{"formula": "amorphous SiO2 with 4.1 OH per nm²", "case": "MoO2Cl2 adsorbed on a full inhibitor layer of bis(dimethylamino)dimethylsilane (bound by SiMe2(NMe2)2 + H* → SiC4H12N* + C2H7N; 2.1 per nm²), less one molecule per cell,, 1.45 nm² cell", "xc": "HSE06-D3(BJ)//r2SCAN+rVV10", "remark": "not checked against measurements; a better pose may have been missed; one patch of a glass that a learned potential made; the reference layer relaxed to a lower form; the slab has a lower form", "molecular adsorption energy (negative if bound) [eV]": -0.70}